[Boltzmann equation in r2SCAN+rVV10] kesterite Ag2ZnSiS4: relative coherence contribution to the lattice thermal conductivity at 300 K (BTE, r2SCAN) = 20.13 %, r2SCAN Boltzmann-transport lattice thermal conductivity anisotropy (highest/lowest direction) at 300 K = 1.55, lowest principal lattice thermal conductivity at 300 K from the phonon Boltzmann equation with r2SCAN force constants = 0.49 W/(m·K), average frequency-normalised phonon linewidth at 300 K (Boltzmann transport, r2SCAN) = 4.56 %, average κ_L at 300 K (BTE, r2SCAN) = 0.68 W/(m·K)
[G₀W₀@r2SCAN] Ti3Al (P63/mmc): τ_e at 2 eV (G₀W₀) = 3.8 fs, electron λ_inel (2 eV, G₀W₀) = 0.9 nm, electron λ_inel (5 eV, G₀W₀) = 0.3 nm, G0W0 hole lifetime at 2 eV = 2.6 fs, hot-hole inelastic mean free path λ_h at 2 eV from one-shot GW = 0.6 nm